Calculations on GaEt3 adsorbed on Si(100)-(2×1), with one F on each dimer atom (0.85 intact molecules per nm²) with HSE06-D3//r²SCAN+rVV10 (remark: not checked against measurements; at best metastable, as a reacted form is lower in r2SCAN+rVV10) yield an adsorption energy, negative when adsorption is favourable of -0.57 eV.
Calculations on CH$_{3}$F on NH-terminated TiN(111), with 1 ML NH in the next-layer N sites (1.08 intact molecules per nm²) with r²SCAN+rVV10 (remark: not checked against measurements; an idealized termination) yield an adsorption energy, negative when adsorption is favourable of -0.21 eV.
With RPA@PBEsol//r²SCAN+rVV10, we obtain for SiH$_{4}$ adsorbed on amorphous Si$_{3}$N$_{4}$ (NH$_{2}$: 4.3 nm⁻², NH: 4.3 nm⁻²) (0.86 intact molecules per nm²) (remark: not checked against measurements; one small patch, and a learned potential made the glass; the surface is metastable, as it has a lower form) an adsorption energy, negative when adsorption is favourable of -0.23 eV.
Calculations on SiF4 adsorbed on fluorinated monoclinic HfO2(-111), with 18.3 F per nm² (coverage 0.76 per nm², intact) with ωB97M-V//r²SCAN+rVV10 (remark: not checked against measurements; the surface is metastable, as it has a lower form) yield an adsorption energy, negative when adsorption is favourable of -0.46 eV.
With r²SCAN+rVV10, we obtain for SiH$_{2}$I$_{2}$ adsorbed on the clean Ir(111) surface (0.98 intact molecules per nm²) (remark: this method missed its lab check; at best metastable, as a reacted form is lower in r2SCAN+rVV10) an adsorption energy, negative when adsorption is favourable of -1.33 eV.
Calculations on SiMe3(OMe) adsorbed on bare NiAl(110) (1.08 intact molecules per nm²) with r²SCAN+rVV10 (remark: this method missed its lab check) yield an adsorption energy, negative when adsorption is favourable of -0.73 eV.
With HSE06-D3//r²SCAN+rVV10, we obtain for HBr precursor or reactant on a dried a-SiO$_{2}$ film surface with strained, exposed Si and 1.4 free OH/nm² (0.69 intact molecules per nm²) (remark: the same calculation in r2SCAN+rVV10 missed its lab check; one small patch, and a learned potential made the glass; the surface is metastable, as it has a lower form) an adsorption energy, negative when adsorption is favourable of -0.49 eV.
With r²SCAN+rVV10, we obtain for TaCl5 adsorbed on fluorinated α-Al2O3(0001), with 15.3 bridging F per nm² (coverage 0.73 per nm², intact) (remark: not checked against measurements) an adsorption energy, negative when adsorption is favourable of -0.38 eV.
With rev-vdW-DF2, we obtain for SiH3(NMe2) adsorbed on Ru(0001), with a quarter layer of O in hcp hollows (2×2) (0.99 intact molecules per nm²) (remark: not checked against measurements; at best metastable, as a reacted form is lower in r2SCAN+rVV10) an adsorption energy, negative when adsorption is favourable of -1.09 eV.
Calculations on Hf(OiPr)4 adsorbed on bare Mo(110) (0.65 intact molecules per nm²) with r²SCAN+rVV10 (remark: this method missed its lab check; counts from the monomer, though the vapour can be largely dimers) yield an adsorption energy, negative when adsorption is favourable of -3.70 eV.
With optB88-vdW//rev-vdW-DF2, we obtain for Ru(EtCp)2 adsorbed on Ru/Si-terminated CsCl-type RuSi(110) (remark: the same calculation in rev-vdW-DF2 missed its lab check) a surface binding energy of the adsorbate, E$_{b}$ (negative if bound) of -1.03 eV and a formation energy with Ru(s), CH$_{4}$(g) and H$_{2}$(g) as reference states of 13.08 eV.
Calculations on atomic oxygen adsorbate on unpassivated RuAl(110) (areal density of adsorbates: 1.00 nm⁻²) with rev-vdW-DF2 (remark: the same calculation in r2SCAN+rVV10 missed its lab check) yield an adsorption energy, negative when adsorption is favourable of -6.28 eV and an adsorption energy using one-half the total energy of free O$_{2}$ as the zero of -3.20 eV.
With HSE06-D3//r²SCAN+rVV10, we obtain for dicobalt hexacarbonyl tert-butylacetylene adsorbed on Ge(100)-(2×1), with one H on each dimer atom (0.78 intact molecules per nm²) (remark: not checked against measurements) an adsorption energy, negative when adsorption is favourable of -0.78 eV.
Calculations on adsorbed CH$_{3}$CH$_{2}$CH$_{3}$ on the Si termination of C49-TiSi$_{2}$(021) (indexed with a < c < b) with optB88-vdW//rev-vdW-DF2 (remark: the same calculation in rev-vdW-DF2 missed its lab check) yield a surface binding energy of the adsorbate, E$_{b}$ (negative if bound) of -0.35 eV and a formation energy referenced to gas-phase CH$_{4}$ and H$_{2}$ of 0.98 eV.
Calculations on H2O2 adsorbed on bare monoclinic ZrO2(-111) (coverage 0.75 per nm², intact) with ωB97M-V//r²SCAN+rVV10 (remark: at best metastable, as a reacted form is lower in r2SCAN+rVV10) yield an adsorption energy, negative when adsorption is favourable of -1.41 eV.
Calculations on acetylacetone (enol) adsorbed on bare InP(110) (coverage 0.68 per nm², intact) with rev-vdW-DF2//r²SCAN+rVV10 (remark: the same calculation in r2SCAN+rVV10 missed its lab check) yield an adsorption energy, negative when adsorption is favourable of -0.91 eV.
Calculations on trisilylamine adsorbed on hydroxylated anatase TiO2(001), with 4.7 terminal OH per nm² (0.78 intact molecules per nm²) with ωB97M-V//r²SCAN+rVV10 (remark: not checked against measurements; the real surface's reconstruction is left out) yield an adsorption energy, negative when adsorption is favourable of -0.80 eV.
With r²SCAN+rVV10, we obtain for TMSCl on clean GaAs(110) (0.74 intact molecules per nm²) (remark: this method missed its lab check) an adsorption energy, negative when adsorption is favourable of -0.61 eV.
With ωB97M-V//r²SCAN+rVV10, we obtain for SiMe3(OH) adsorbed on Si0.5Ge0.5(100)-(2×1), with one H on each dimer atom (0.82 intact molecules per nm²) (remark: not checked against measurements; one random arrangement of the alloy) an adsorption energy, negative when adsorption is favourable of -0.46 eV.
With r²SCAN+rVV10//rev-vdW-DF2, we obtain for HCN adsorbed on the N termination of epsilon-TaN(10$\bar{1}$1) (remark: the same calculation in rev-vdW-DF2 missed its lab check) a surface binding energy of the adsorbate, E$_{b}$ (negative if bound) of -3.65 eV and a formation energy referenced to gas-phase CH$_{4}$, NH$_{3}$ and H$_{2}$ of -0.07 eV.
With ωB97M-V//r²SCAN+rVV10, we obtain for CF$_{2}$ on an isolated monolayer of WSe$_{2}$ (0.66 intact molecules per nm²) (remark: not checked against measurements) an adsorption energy, negative when adsorption is favourable of -0.16 eV.
With rev-vdW-DF2, we obtain for a SiH$_{4}$ surface species on NiSi(010) with Ni and Si in the outermost layer (axis lengths b < a < c) (remark: this method missed its lab check; some starts fell apart, so it may be short-lived) a surface binding energy of the adsorbate, E$_{b}$ (negative if bound) of -0.81 eV.
With RPBE//rev-vdW-DF2, we obtain for SiCl3N(CH3)2 adsorbed on Co/Si-terminated CoSi2(110) (remark: the same calculation in rev-vdW-DF2 missed its lab check) a surface binding energy of the adsorbate, E$_{b}$ (negative if bound) of 0.38 eV and a ΔE$_{form}$ against gas-phase CH$_{4}$, NH$_{3}$, SiH$_{4}$, HCl and H$_{2}$ of 0.19 eV.
With r²SCAN+rVV10, we obtain for atomic H adsorbed on bare Nb(110) (coverage 0.81 per nm²) (remark: this method missed its lab check) an adsorption energy, negative when adsorption is favourable of -3.38 eV and an adsorption energy using one-half the total energy of free H$_{2}$ as the zero of -1.04 eV.
Calculations on adsorbed WOCl$_{2}$ on W(110) with optB88-vdW//rev-vdW-DF2 (remark: the same calculation in rev-vdW-DF2 missed its lab check; some starts fell apart, so it may be short-lived) yield a surface binding energy of the adsorbate, E$_{b}$ (negative if bound) of -5.11 eV and an energy of formation from W(s), HCl(g), H$_{2}$O(g) and H$_{2}$(g) of -3.91 eV.
With rev-vdW-DF2, we obtain for SiCl$_{3}$CH$_{3}$ on Si-terminated h-MoSi$_{2}$(10$\bar{1}$1) (remark: this method missed its lab check) a surface binding energy of the adsorbate, E$_{b}$ (negative if bound) of -0.47 eV and a formation energy with CH$_{4}$(g), SiH$_{4}$(g), HCl(g) and H$_{2}$(g) as reference species of -2.85 eV.
With rev-vdW-DF2, we obtain for the cyclo[CH$_{2}$CH$_{2}$CH$_{2}$CH$_{2}$CH$_{2}$CH$_{2}$CHCH] surface species on rhodium (211) (remark: this method missed its lab check) a surface binding energy of the adsorbate, E$_{b}$ (negative if bound) of -2.08 eV and a formation energy referenced to gas-phase CH$_{4}$ and H$_{2}$ of 4.78 eV.